DFT results

Formula, System, Functional, Remark, Result
SnCl₄ adsorbate on a bare m-HfO₂(-111) slab, "coverage 0.76 per nm², intact", rev-vdW-DF2//r²SCAN+rVV10, not checked against measurements, adsorption energy (negative if bound) -2.33 eV
"SiMe3(NHSiMe3) adsorbed on Si(110), with one H on each top Si atom", "coverage 0.80 per nm², intact", rev-vdW-DF2//r²SCAN+rVV10, not checked against measurements, adsorption energy (negative if bound) -0.46 eV
"SiH3(NMe2) adsorbed on InP(100)-(2×2), ending in P dimers with one H each", "coverage 0.72 per nm², intact", HSE06-D3//r²SCAN+rVV10, not checked against measurements, adsorption energy (negative if bound) -0.65 eV
SiH₂Cl₂ on unpassivated InAs(110), "coverage 0.64 per nm², intact", r²SCAN+rVV10, "this method missed its lab check; at best metastable, as a reacted form is lower in r2SCAN+rVV10", adsorption energy (negative if bound) -0.54 eV
Mo((CH3)3CN)2(N(CH3)2)2 adsorbed on Si-terminated tetragonal MoSi2(112) precovered with 19.4 Mo per nm², 1.65 nm² cell, RPBE//rev-vdW-DF2, the same calculation in rev-vdW-DF2 missed its lab check on clean surfaces; an adsorbed state may be short-lived, adsorption energy (negative if bound) -1.79 eV; change in adsorption energy from the clean surface (positive if weaker) -1.73 eV
PF₃ adsorbed on the mixed aluminum/rhodium-terminated (110) face of RhAl already covered with 4.0 Al(CH₃) species per square nanometer, 1.01 nm² cell, rev-vdW-DF2, this method missed its lab check on clean surfaces, adsorption energy (negative if bound) -1.78 eV; change in adsorption energy from the clean surface (positive if weaker) -0.04 eV
AlI3 adsorbed on Al-terminated γ-TiAl(110) precovered with 4.4 N(CH3)2 per nm², 1.37 nm² cell, r²SCAN+rVV10//rev-vdW-DF2, "the same calculation in rev-vdW-DF2 missed its lab check on clean surfaces; the surface itself rearranges; the layer rearranges into a higher form than its reference, and a lower one may exist; the slab's lower magnetic state isn't used", adsorption energy (negative if bound) -0.89 eV
Ni(CH₂CHCH₂)₂ adsorbate on the Si termination of NiSi₂(111) with an existing CH₃ adlayer (5.2 CH₃ nm⁻²), 1.15 nm² cell, RPBE//rev-vdW-DF2, the same calculation in rev-vdW-DF2 missed its lab check on clean surfaces, adsorption energy (negative if bound) 0.48 eV; change in adsorption energy from the clean surface (positive if weaker) 2.00 eV
CH₃CH₂I on PF₃-precovered Mo(110) (3.6 PF₃/nm²), 1.12 nm² cell, optB88-vdW//rev-vdW-DF2, the same calculation in rev-vdW-DF2 missed its lab check on clean surfaces, adsorption energy (negative if bound) -1.83 eV; change in adsorption energy from the clean surface (positive if weaker) -0.42 eV
MeOH adsorbed on amorphous Si3N4 with 4.3 F and 4.3 NH per nm², "coverage 0.86 per nm², intact", HSE06-D3//r²SCAN+rVV10, "not checked against measurements; one small patch, and a learned potential made the glass; the surface is metastable, as it has a lower form", adsorption energy (negative if bound) -0.64 eV
Si3H8 adsorbed on Ni/Si-terminated NiSi(111) precovered with 1.9 (EtCp) per nm², 1.54 nm² cell, rev-vdW-DF2, this method missed its lab check on clean surfaces, adsorption energy (negative if bound) -0.63 eV
Ni(dmap)2 adsorbed on Al/Ni-terminated NiAl(110) precovered with 2.4 CH3 per nm², "1.64 nm² cell, dmap: 1-dimethylamino-2-propoxide", rev-vdW-DF2, this method missed its lab check on clean surfaces, adsorption energy (negative if bound) -1.89 eV; change in adsorption energy from the clean surface (positive if weaker) 0.14 eV
atomic F adsorbed on Ru/Si-terminated CsCl-type RuSi(110) precovered with 14.4 Ru per nm², 0.97 nm² cell, rev-vdW-DF2, this method missed its lab check on clean surfaces; the surface itself rearranges; the program warned about an electronic state, adsorption energy (negative if bound) -4.93 eV; change in adsorption energy from the clean surface (positive if weaker) -0.22 eV
SiH4 adsorbed on Si-terminated MnP-type RhSi(011) (axes b < a < c) precovered with 4.4 CH2CHCH2 per nm², 1.58 nm² cell, optB88-vdW//rev-vdW-DF2, the same calculation in rev-vdW-DF2 missed its lab check on clean surfaces, adsorption energy (negative if bound) -0.32 eV
N₂O adsorbed on chlorinated rutile TiO₂(110) with 2.6 terminal and 2.6 bridging Cl per nm², "coverage 0.87 per nm², intact", RPBE-D3//r²SCAN+rVV10, not checked against measurements; depends on the slab's thickness, adsorption energy (negative if bound) -0.39 eV
Al-precovered Ir(111) slab (11.2 Al atoms/nm²) with adsorbed Ir(acac)3, "1.61 nm² cell, acac: acetylacetonate", RPBE//rev-vdW-DF2, "the same calculation in rev-vdW-DF2 missed its lab check on clean surfaces; the surface itself rearranges; the layer rearranges into a higher form than its reference, and a lower one may exist; the search may have missed a lower arrangement of the layer", adsorption energy (negative if bound) 0.47 eV
O₃ on acac-precovered Rh(211) (1.7 acac/nm²), "1.78 nm² cell, acac: acetylacetonate", rev-vdW-DF2, "this method missed its lab check on clean surfaces; an adsorbed state may be short-lived; only a state on top of the layer, and a chemisorbed one may have been missed; it may split as it lands", adsorption energy (negative if bound) -0.58 eV
BHF2 adsorbed on Pt(111), -, optB88-vdW//rev-vdW-DF2, "the same calculation in rev-vdW-DF2 missed its lab check; some starts fell apart, so it may be short-lived", "adsorption energy (negative if bound) -0.14 eV; formation energy (against HF(g), BH3(g) and H2(g)) -3.15 eV"
Ru(tmm)(CO)3 adsorbed on Al-terminated RuAl(100) precovered with 6.2 CH3 per nm², "1.61 nm² cell, tmm: trimethylenemethane", r²SCAN+rVV10//rev-vdW-DF2, the same calculation in rev-vdW-DF2 missed its lab check on clean surfaces, adsorption energy (negative if bound) -0.82 eV; change in adsorption energy from the clean surface (positive if weaker) 0.71 eV
SiF3I adsorbed on Si-terminated Mo5Si3(110), -, optB88-vdW//rev-vdW-DF2, the same calculation in rev-vdW-DF2 missed its lab check, "adsorption energy (negative if bound) -0.40 eV; formation energy (against HF(g), SiH4(g), HI(g) and H2(g)) -5.00 eV"
ScCp3 adsorbed on Al/Sc-terminated Al3Sc(111) precovered with 6.9 H per nm², 2.03 nm² cell, r²SCAN+rVV10//rev-vdW-DF2, the same calculation in rev-vdW-DF2 missed its lab check on clean surfaces; the surface itself rearranges; the search may have missed a lower arrangement of the layer, adsorption energy (negative if bound) -0.94 eV; change in adsorption energy from the clean surface (positive if weaker) 0.54 eV
AlHI₂ adsorbed on Al/Cu-terminated θ-CuAl₂(101), -, RPBE//rev-vdW-DF2, the same calculation in rev-vdW-DF2 missed its lab check, "adsorption energy (negative if bound) -0.88 eV; formation energy (against Al(s), HI(g) and H2(g)) -2.32 eV"
HCl adsorbed on Al/Cu-terminated η2-CuAl(001) (axes b < c < a), -, r²SCAN+rVV10//rev-vdW-DF2, the same calculation in rev-vdW-DF2 missed its lab check, adsorption energy (negative if bound) -0.34 eV
SiH3N(CH3)2 adsorbed on Si-terminated PtSi(011) (axes b < a < c) precovered with 3.8 PF3 per nm², 1.58 nm² cell, r²SCAN+rVV10//rev-vdW-DF2, the same calculation in rev-vdW-DF2 missed its lab check on clean surfaces; the layer rearranges into a lower form than its reference, adsorption energy (negative if bound) -1.65 eV; change in adsorption energy from the clean surface (positive if weaker) -0.02 eV